compound & space group & case & functional & E_surf [J/m^2] \\
\hline
Sc-Mn-Al compound Sc2MnAl3 & No. 166 & (01-15) face & DFT-r2SCAN & 1.68 \\
Sb2SiSe4 & No. 84 & (201) face & r²SCAN+rVV10 & 0.28 \\